First-principles data

[HISS] WHfSi2 (space group Imm2): average volume per atom = 15.9 A^3/atom
[DFT (PBEsol)] Ba3Sr3AsP2Br3 (space group Cm): polycrystalline transverse sound velocity = 2.007 km/s, elastic-constant Debye temperature TD = 205.7 K
[PET-OMAD-S (machine-learned potential)] SnHg2ZnS4 (space group I-42m): average volume per atom = 25.1 A^3/atom
[PET-OMat-S (machine-learned potential)] Mg2Cd3Te5 (space group I-4m2), uniaxially strained by +2.4% along [100], zero transverse strain: elastic strain energy = 3.562 meV atom⁻¹, uniaxial stress (tension positive) = 1.303 GPa
[PET-MAD-S 1.6 (machine-learned potential)] KNa2LaI6 (space group R3): average volume per atom = 43.0 A^3/atom
[PET-MAD-S 1.6+D3(BJ) (machine-learned potential)] K4InI4Br (space group Cm): formation enthalpy = -1.70 eV atom⁻¹
[HSE06 hybrid DFT] Sr3VPO8 (space group R3m): lowest Γ-point phonon frequency excluding acoustic modes (imaginary reported as negative) = -73.47 cm^-1
[r2SCAN meta-GGA] MgZn4SSe4 (space group R3m): direction-averaged hole mass mh (harmonic mean) = 0.347 mₑ